Computed values

PET-OMat-S (machine-learned potential) predicts that YLu₅Ru₄Ni₂ (I4/mmm, #139) has an enthalpy of formation of -0.46 eV per atom.
MS-PBEl predicts that Sc₃Ru₂Ir (P3̄m1, #164) (remark: doubtful: it includes the strain energy of another functional's geometry) has an enthalpy of formation of -0.68 eV per atom.